Relaxed structures from a DFT study of As on N's site at the threading edge (a-type) dislocation in AlN (P63mc)

They can include metastable forms and reference structures, such as a clean host or a free molecule. Learned potentials proposed many of the starting structures, and made any amorphous part.

The host after the guest has left (340 Al and 340 N atoms), relaxed in r2SCAN:
680
Lattice="26.4386 0 -0.0002 1.6211 26.9622 -0.0001 0 0 9.9566" pbc="T T T"
Al 15.064 19.531 -0.001
Al 20.042 21.903 0.017
Al 27.473 22.042 0.004
Al 16.837 22.144 0.01
Al 18.731 24.651 -0.001
N 8.994 9.05 1.822
N 23.683 13.609 1.846
N 22.236 16.293 1.803
N 25.108 16.381 1.811
N 23.66 19.1 1.828
N 26.417 19.267 1.841
N 22.167 0.125 1.911
N 18.892 0.176 1.91
N 25.476 0.234 1.904
N 2.361 0.414 1.903
N 15.572 0.369 1.909
N 5.681 0.594 1.903
N 12.254 0.573 1.906
N 8.968 0.669 1.905
N 20.558 2.806 1.902
N 23.789 2.814 1.901
N 0.623 2.923 1.9
N 17.314 2.895 1.904
N 3.94 3.094 1.901
N 14.01 3.078 1.905
N 7.302 3.302 1.904
N 10.653 3.299 1.906
N 19.007 5.515 1.896
N 22.18 5.474 1.893
N 25.363 5.513 1.893
N 2.149 5.635 1.898
N 15.803 5.636 1.902
N 5.447 5.848 1.906
N 12.516 5.855 1.909
N 8.986 6.239 1.935
N 20.664 8.194 1.881
N 23.722 8.184 1.88
N 17.626 8.29 1.884
N 26.775 8.267 1.88
N 3.341 8.444 1.878
N 14.638 8.465 1.882
N 6.222 8.729 1.856
N 11.768 8.745 1.858
N 22.201 10.896 1.866
N 25.184 10.939 1.865
N 19.227 10.974 1.873
N 1.697 11.101 1.87
N 16.287 11.143 1.878
N 4.603 11.346 1.868
N 13.386 11.374 1.873
N 7.497 11.602 1.857
N 10.491 11.61 1.859
N 20.741 13.649 1.856
N 17.822 13.825 1.873
N 26.611 13.757 1.856
N 3.079 13.994 1.868
N 14.913 14.04 1.877
N 6.002 14.214 1.869
N 11.987 14.233 1.873
N 8.994 14.294 1.869
N 19.343 16.491 1.867
N 1.562 16.645 1.863
N 16.436 16.717 1.879
N 4.496 16.856 1.872
N 13.492 16.889 1.88
N 7.487 16.966 1.876
N 10.499 16.976 1.878
N 20.92 19.135 1.851
N 18.039 19.378 1.88
N 2.913 19.488 1.871
N 15.065 19.544 1.887
N 5.931 19.618 1.881
N 12.039 19.644 1.886
N 8.985 19.67 1.884
N 20.12 21.901 1.933
N 27.356 21.992 1.925
N 16.864 22.134 1.909
N 4.2 22.204 1.897
N 7.385 22.308 1.894
N 10.544 22.331 1.894
N 13.697 22.271 1.898
N 22.14 24.39 1.927
N 25.481 24.478 1.918
N 18.738 24.623 1.914
N 2.411 24.697 1.904
N 15.431 24.834 1.906
N 5.71 24.878 1.9
N 8.958 24.972 1.9
N 12.185 24.957 1.902
Al 23.692 15.373 2.442
Al 22.244 18.023 2.407
Al 25.109 18.117 2.415
Al 18.917 1.996 2.482
Al 22.172 1.951 2.482
Al 25.449 2.045 2.479
Al 2.316 2.209 2.48
Al 15.624 2.169 2.483
Al 5.652 2.395 2.481
Al 12.297 2.377 2.482
Al 8.976 2.481 2.481
Al 20.583 4.614 2.48
Al 23.778 4.622 2.479
Al 0.563 4.72 2.479
Al 17.378 4.7 2.481
Al 3.837 4.883 2.482
Al 14.119 4.871 2.484
Al 7.199 5.09 2.503
Al 10.761 5.091 2.503
Al 19.112 7.318 2.48
Al 22.19 7.276 2.478
Al 25.276 7.314 2.478
Al 1.906 7.428 2.481
Al 16.063 7.434 2.484
Al 4.91 7.613 2.485
Al 13.073 7.621 2.487
Al 7.743 7.918 2.492
Al 10.253 7.929 2.495
Al 20.693 9.989 2.473
Al 23.705 9.979 2.47
Al 17.705 10.09 2.478
Al 26.708 10.064 2.472
Al 3.23 10.241 2.474
Al 14.758 10.267 2.479
Al 6.134 10.504 2.473
Al 11.86 10.521 2.476
Al 8.996 10.748 2.474
Al 22.203 12.679 2.461
Al 25.184 12.723 2.46
Al 19.236 12.764 2.47
Al 1.69 12.894 2.467
Al 16.305 12.943 2.476
Al 4.604 13.133 2.472
Al 13.393 13.163 2.477
Al 7.516 13.352 2.477
Al 10.477 13.36 2.479
Al 20.743 15.423 2.455
Al 26.62 15.537 2.451
Al 17.827 15.62 2.474
Al 3.087 15.783 2.468
Al 14.915 15.835 2.478
Al 6.018 15.987 2.476
Al 11.975 16.007 2.481
Al 8.996 16.063 2.479
Al 19.41 18.279 2.469
Al 1.509 18.431 2.46
Al 16.504 18.513 2.482
Al 4.457 18.639 2.475
Al 7.471 18.745 2.478
Al 13.526 18.674 2.482
Al 10.507 18.756 2.48
Al 18.392 21.14 2.479
Al 2.648 21.249 2.463
Al 15.236 21.324 2.482
Al 5.826 21.397 2.476
Al 12.103 21.428 2.48
Al 8.972 21.453 2.478
Al 20.331 23.672 2.495
Al 27.248 23.778 2.479
Al 17.021 23.913 2.486
Al 4.111 23.984 2.479
Al 7.357 24.095 2.479
Al 10.567 24.12 2.48
Al 13.776 24.058 2.482
Al 22.126 26.265 2.48
Al 25.477 26.337 2.471
Al 18.803 26.42 2.486
Al 2.364 26.492 2.48
Al 15.489 26.628 2.483
Al 5.68 26.67 2.479
Al 8.959 26.769 2.479
Al 12.212 26.755 2.481
N 23.67 20.418 2.626
Al 21.572 20.746 2.612
Al 25.822 20.881 2.554
Al 23.827 23.832 2.566
N 7.711 7.828 4.344
N 10.284 7.833 4.346
N 8.997 10.716 4.33
N 22.201 12.661 4.347
N 25.195 12.706 4.346
N 20.724 15.391 4.336
N 23.7 15.356 4.322
N 26.636 15.521 4.337
N 22.214 17.979 4.25
N 25.106 18.122 4.271
N 19.374 18.239 4.347
N 1.509 18.426 4.348
N 18.923 2.006 4.394
N 22.174 1.961 4.394
N 25.449 2.07 4.387
N 2.318 2.242 4.389
N 15.625 2.195 4.394
N 5.656 2.424 4.394
N 12.294 2.404 4.397
N 8.977 2.505 4.396
N 20.586 4.62 4.385
N 23.778 4.632 4.383
N 0.559 4.738 4.383
N 17.384 4.709 4.387
N 3.832 4.905 4.388
N 14.124 4.889 4.392
N 7.215 5.124 4.396
N 10.747 5.121 4.398
N 19.118 7.311 4.373
N 22.191 7.272 4.371
N 25.271 7.311 4.37
N 1.893 7.421 4.368
N 16.078 7.42 4.373
N 4.88 7.59 4.363
N 13.105 7.593 4.367
N 20.691 9.975 4.362
N 23.707 9.967 4.359
N 26.713 10.049 4.36
N 17.7 10.07 4.366
N 3.236 10.222 4.362
N 14.753 10.242 4.368
N 6.139 10.475 4.354
N 11.856 10.49 4.356
N 19.222 12.739 4.356
N 1.707 12.873 4.355
N 16.287 12.916 4.365
N 4.62 13.111 4.358
N 13.378 13.138 4.365
N 7.526 13.33 4.352
N 10.47 13.339 4.354
N 17.804 15.589 4.36
N 3.104 15.765 4.356
N 14.898 15.812 4.369
N 6.029 15.971 4.36
N 11.965 15.99 4.365
N 8.996 16.05 4.362
N 16.489 18.495 4.375
N 4.46 18.63 4.367
N 7.473 18.74 4.37
N 13.519 18.663 4.374
N 10.504 18.75 4.372
N 18.352 21.151 4.387
N 2.677 21.266 4.368
N 15.228 21.329 4.388
N 5.831 21.406 4.38
N 12.102 21.433 4.383
N 8.972 21.46 4.381
N 23.889 23.539 4.422
N 20.344 23.726 4.412
N 27.266 23.846 4.387
N 17.025 23.941 4.401
N 4.114 24.012 4.39
N 7.358 24.114 4.387
N 10.568 24.136 4.388
N 13.777 24.077 4.392
N 22.153 26.237 4.403
N 25.471 26.345 4.382
N 2.366 26.536 4.391
N 18.808 26.454 4.4
N 5.682 26.701 4.392
N 15.489 26.656 4.397
N 8.961 26.792 4.392
N 12.212 26.778 4.393
N 21.415 20.796 4.462
N 25.93 21.055 4.465
Al 23.592 18.98 4.842
Al 5.437 5.86 4.942
Al 12.529 5.863 4.943
Al 8.989 6.299 4.864
Al 8.995 8.992 4.944
Al 23.687 13.6 4.948
Al 22.222 16.275 4.945
Al 25.115 16.38 4.946
Al 20.911 19.083 4.949
Al 18.885 0.201 4.974
Al 22.173 0.157 4.974
Al 25.492 0.283 4.971
Al 15.566 0.399 4.973
Al 2.373 0.455 4.97
Al 5.687 0.621 4.968
Al 12.251 0.597 4.97
Al 8.97 0.689 4.967
Al 20.558 2.829 4.969
Al 23.793 2.843 4.968
Al 17.312 2.918 4.968
Al 0.629 2.957 4.965
Al 3.943 3.127 4.964
Al 14.009 3.104 4.966
Al 7.304 3.331 4.958
Al 10.653 3.325 4.959
Al 19.011 5.527 4.964
Al 22.181 5.488 4.964
Al 25.361 5.53 4.962
Al 15.812 5.646 4.96
Al 2.142 5.652 4.958
Al 20.665 8.193 4.963
Al 23.722 8.186 4.961
Al 17.629 8.283 4.966
Al 26.772 8.267 4.962
Al 3.335 8.434 4.963
Al 14.646 8.449 4.967
Al 6.226 8.697 4.956
Al 11.765 8.71 4.958
Al 22.201 10.889 4.958
Al 25.189 10.932 4.957
Al 19.221 10.96 4.963
Al 1.706 11.088 4.96
Al 16.278 11.123 4.965
Al 4.615 11.325 4.961
Al 13.375 11.35 4.965
Al 7.509 11.573 4.961
Al 10.481 11.581 4.963
Al 20.732 13.63 4.955
Al 26.622 13.745 4.952
Al 17.808 13.801 4.962
Al 3.094 13.974 4.958
Al 14.898 14.017 4.966
Al 6.017 14.193 4.963
Al 11.974 14.212 4.967
Al 8.996 14.278 4.964
Al 19.328 16.463 4.953
Al 1.571 16.627 4.951
Al 16.425 16.694 4.968
Al 4.506 16.837 4.964
Al 13.483 16.871 4.97
Al 7.491 16.954 4.967
Al 10.496 16.964 4.969
Al 26.39 19.235 4.971
Al 18.043 19.357 4.975
Al 2.907 19.476 4.97
Al 15.065 19.531 4.975
Al 5.931 19.611 4.97
Al 12.039 19.637 4.973
Al 8.985 19.665 4.971
Al 20.043 21.905 4.963
Al 16.852 22.137 4.971
Al 27.496 22.058 4.96
Al 4.22 22.215 4.967
Al 7.39 22.316 4.97
Al 10.546 22.337 4.972
Al 13.695 22.276 4.974
Al 22.074 24.406 4.999
Al 25.587 24.566 4.988
Al 2.444 24.75 4.976
Al 18.725 24.654 4.984
Al 5.72 24.903 4.971
Al 15.429 24.855 4.976
Al 8.962 24.988 4.97
Al 12.185 24.972 4.972
Al 24.328 21.838 5.198
N 23.616 19.052 6.647
N 6.222 8.73 6.834
N 11.768 8.745 6.837
N 8.994 9.05 6.8
N 22.202 10.899 6.845
N 25.184 10.943 6.844
N 1.697 11.104 6.848
N 4.603 11.346 6.847
N 7.497 11.602 6.835
N 10.491 11.61 6.837
N 20.737 13.647 6.836
N 23.683 13.618 6.824
N 17.816 13.815 6.85
N 26.611 13.766 6.836
N 3.081 13.994 6.846
N 6.003 14.213 6.847
N 8.994 14.294 6.847
N 22.218 16.304 6.811
N 25.118 16.415 6.817
N 19.319 16.466 6.836
N 1.572 16.648 6.836
N 20.845 19.042 6.802
N 26.447 19.281 6.82
N 27.558 22.077 6.836
N 22.174 0.133 6.891
N 18.899 0.173 6.891
N 25.49 0.265 6.884
N 2.371 0.428 6.88
N 15.571 0.373 6.887
N 5.685 0.598 6.881
N 12.253 0.576 6.884
N 8.969 0.671 6.883
N 20.558 2.809 6.88
N 23.79 2.821 6.88
N 0.628 2.933 6.878
N 17.316 2.895 6.883
N 3.943 3.1 6.879
N 14.01 3.079 6.883
N 7.304 3.304 6.882
N 10.654 3.3 6.884
N 19.007 5.516 6.874
N 22.179 5.476 6.871
N 25.363 5.516 6.872
N 2.151 5.639 6.876
N 15.803 5.635 6.88
N 5.449 5.85 6.884
N 12.516 5.855 6.888
N 8.986 6.24 6.913
N 20.664 8.195 6.86
N 23.722 8.187 6.858
N 17.625 8.289 6.863
N 26.775 8.27 6.858
N 3.342 8.446 6.856
N 14.638 8.463 6.86
N 19.226 10.972 6.851
N 16.285 11.139 6.856
N 13.386 11.373 6.852
N 14.911 14.038 6.856
N 11.986 14.232 6.851
N 16.428 16.714 6.859
N 4.5 16.855 6.851
N 13.488 16.889 6.858
N 7.488 16.966 6.854
N 10.498 16.976 6.856
N 18.015 19.378 6.868
N 2.926 19.496 6.856
N 15.052 19.546 6.864
N 5.938 19.619 6.859
N 12.035 19.645 6.864
N 8.986 19.67 6.862
N 19.966 21.944 6.857
N 16.824 22.144 6.873
N 4.242 22.215 6.867
N 7.396 22.311 6.87
N 10.544 22.333 6.871
N 13.685 22.275 6.873
N 22.14 24.382 6.904
N 18.728 24.635 6.896
N 25.573 24.579 6.88
N 2.446 24.734 6.882
N 15.426 24.84 6.884
N 5.721 24.887 6.877
N 8.961 24.974 6.878
N 12.184 24.96 6.88
N 24.408 21.918 7.05
Al 23.705 9.982 7.449
Al 22.204 12.685 7.44
Al 25.183 12.731 7.439
Al 19.234 12.762 7.449
Al 1.689 12.898 7.445
Al 20.734 15.424 7.437
Al 23.694 15.393 7.42
Al 26.62 15.554 7.435
Al 3.09 15.783 7.447
Al 22.283 18.079 7.397
Al 25.042 18.219 7.396
Al 26.11 21.031 7.382
Al 23.935 23.685 7.448
Al 18.922 1.993 7.461
Al 22.171 1.953 7.46
Al 25.453 2.059 7.461
Al 2.321 2.218 7.46
Al 15.624 2.171 7.462
Al 5.654 2.399 7.459
Al 12.297 2.379 7.461
Al 8.977 2.483 7.459
Al 20.583 4.615 7.459
Al 23.777 4.625 7.458
Al 0.565 4.726 7.459
Al 17.379 4.699 7.46
Al 3.839 4.886 7.461
Al 14.119 4.872 7.463
Al 7.2 5.092 7.482
Al 10.761 5.091 7.482
Al 19.113 7.318 7.459
Al 22.19 7.278 7.456
Al 25.276 7.316 7.456
Al 1.907 7.431 7.46
Al 16.062 7.433 7.462
Al 4.911 7.615 7.463
Al 13.073 7.621 7.465
Al 7.742 7.918 7.47
Al 10.253 7.928 7.473
Al 20.694 9.991 7.452
Al 17.705 10.089 7.456
Al 26.707 10.067 7.451
Al 3.229 10.243 7.453
Al 14.757 10.265 7.457
Al 6.134 10.504 7.452
Al 11.859 10.521 7.454
Al 8.996 10.747 7.452
Al 16.301 12.938 7.454
Al 4.604 13.132 7.45
Al 13.392 13.162 7.456
Al 7.516 13.351 7.456
Al 10.477 13.36 7.457
Al 17.813 15.604 7.453
Al 14.909 15.832 7.457
Al 6.02 15.986 7.455
Al 11.973 16.006 7.459
Al 8.996 16.062 7.458
Al 19.358 18.23 7.464
Al 1.517 18.429 7.451
Al 16.482 18.509 7.461
Al 4.465 18.637 7.454
Al 7.475 18.744 7.457
Al 13.518 18.673 7.461
Al 10.505 18.755 7.459
Al 21.157 20.69 7.488
Al 18.301 21.152 7.476
Al 2.72 21.269 7.461
Al 15.213 21.327 7.46
Al 5.846 21.4 7.455
Al 12.098 21.428 7.458
Al 8.976 21.454 7.457
Al 20.323 23.682 7.48
Al 27.291 23.825 7.462
Al 17.012 23.919 7.463
Al 4.127 23.994 7.457
Al 7.362 24.098 7.457
Al 10.567 24.121 7.458
Al 13.773 24.061 7.46
Al 22.145 26.237 7.466
Al 18.804 26.426 7.466
Al 25.492 26.356 7.471
Al 2.375 26.516 7.462
Al 15.488 26.631 7.461
Al 5.684 26.677 7.458
Al 8.961 26.771 7.458
Al 12.212 26.757 7.459
Al 24.22 21.594 9.148
N 22.191 7.272 9.35
N 25.271 7.311 9.348
N 1.892 7.421 9.347
N 4.879 7.589 9.341
N 13.105 7.593 9.345
N 7.711 7.828 9.323
N 10.284 7.833 9.324
N 20.691 9.976 9.34
N 23.707 9.968 9.337
N 26.712 10.05 9.338
N 17.701 10.071 9.345
N 3.236 10.222 9.34
N 14.753 10.242 9.346
N 6.139 10.475 9.332
N 11.856 10.489 9.335
N 8.997 10.716 9.308
N 19.225 12.743 9.336
N 22.203 12.664 9.325
N 25.194 12.708 9.324
N 1.706 12.874 9.333
N 16.288 12.915 9.344
N 4.62 13.11 9.337
N 13.378 13.138 9.343
N 7.526 13.33 9.33
N 10.47 13.338 9.332
N 20.73 15.405 9.317
N 23.701 15.358 9.294
N 26.638 15.525 9.317
N 17.805 15.586 9.342
N 3.104 15.765 9.336
N 14.898 15.812 9.348
N 6.03 15.971 9.339
N 8.997 16.05 9.341
N 11.965 15.99 9.344
N 22.279 18.051 9.283
N 19.373 18.228 9.343
N 25.078 18.161 9.281
N 1.519 18.419 9.335
N 4.466 18.629 9.345
N 7.475 18.74 9.349
N 21.255 20.771 9.263
N 26.106 21.042 9.255
N 18.923 2.004 9.373
N 22.174 1.958 9.373
N 25.448 2.065 9.371
N 2.318 2.241 9.369
N 15.625 2.195 9.373
N 5.656 2.424 9.373
N 12.294 2.404 9.376
N 8.977 2.505 9.374
N 20.586 4.62 9.363
N 23.778 4.631 9.362
N 0.559 4.736 9.362
N 17.384 4.708 9.366
N 3.832 4.905 9.367
N 14.125 4.889 9.37
N 7.215 5.124 9.375
N 10.747 5.121 9.376
N 19.119 7.311 9.351
N 16.078 7.42 9.351
N 16.485 18.493 9.353
N 10.504 18.75 9.351
N 13.518 18.663 9.354
N 18.318 21.164 9.386
N 2.702 21.279 9.376
N 15.218 21.331 9.369
N 5.839 21.408 9.362
N 12.1 21.433 9.363
N 8.974 21.46 9.36
N 23.881 23.571 9.361
N 20.35 23.72 9.397
N 27.261 23.841 9.385
N 17.021 23.943 9.379
N 4.117 24.015 9.37
N 7.359 24.115 9.367
N 10.568 24.136 9.367
N 13.776 24.078 9.371
N 22.151 26.235 9.388
N 25.471 26.327 9.39
N 2.367 26.535 9.374
N 18.807 26.454 9.38
N 5.683 26.702 9.371
N 15.488 26.658 9.376
N 8.961 26.793 9.37
N 12.211 26.779 9.372
Al 8.989 6.299 9.842
Al 22.171 0.149 9.944
Al 18.89 0.194 9.944
Al 25.484 0.267 9.946
Al 2.371 0.452 9.948
Al 5.687 0.621 9.946
Al 12.251 0.597 9.948
Al 8.97 0.689 9.946
Al 20.558 2.826 9.946
Al 23.792 2.839 9.945
Al 17.312 2.917 9.945
Al 0.627 2.953 9.944
Al 3.942 3.126 9.942
Al 14.009 3.104 9.944
Al 7.304 3.331 9.937
Al 10.653 3.325 9.938
Al 19.011 5.526 9.942
Al 22.181 5.487 9.942
Al 25.361 5.529 9.94
Al 15.813 5.646 9.938
Al 2.141 5.651 9.936
Al 5.436 5.86 9.92
Al 12.529 5.863 9.922
Al 20.665 8.193 9.941
Al 23.722 8.187 9.939
Al 17.63 8.283 9.944
Al 26.772 8.267 9.94
Al 3.335 8.434 9.942
Al 14.646 8.449 9.945
Al 6.226 8.697 9.935
Al 11.765 8.71 9.937
Al 8.995 8.992 9.922
Al 22.201 10.892 9.935
Al 25.189 10.934 9.934
Al 19.223 10.962 9.94
Al 1.705 11.088 9.937
Al 16.278 11.123 9.944
Al 4.615 11.325 9.939
Al 13.375 11.35 9.944
Al 7.509 11.573 9.94
Al 10.481 11.581 9.941
Al 20.737 13.64 9.931
Al 23.687 13.608 9.923
Al 26.62 13.749 9.927
Al 17.808 13.801 9.942
Al 3.094 13.974 9.936
Al 14.898 14.017 9.945
Al 6.017 14.193 9.941
Al 11.974 14.212 9.945
Al 8.996 14.278 9.943
Al 22.239 16.311 9.889
Al 25.109 16.407 9.885
Al 19.33 16.46 9.942
Al 1.57 16.629 9.931
Al 16.426 16.694 9.947
Al 4.506 16.838 9.942
Al 13.483 16.871 9.95
Al 7.491 16.954 9.946
Al 10.497 16.963 9.948
Al 20.911 19.101 9.926
Al 23.62 19.224 9.858
Al 26.395 19.282 9.9
Al 2.912 19.477 9.943
Al 5.933 19.612 9.949
Al 22.137 24.374 9.925
Al 25.51 24.494 9.933
Al 5.719 24.904 9.95
Al 8.962 24.989 9.949
Al 15.567 0.398 9.951
Al 18.039 19.359 9.952
Al 12.039 19.637 9.952
Al 8.986 19.665 9.95
Al 4.229 22.22 9.955
Al 7.393 22.318 9.951
Al 10.546 22.338 9.951
Al 13.691 22.277 9.955
Al 2.433 24.742 9.95
Al 15.428 24.856 9.954
Al 12.185 24.973 9.95
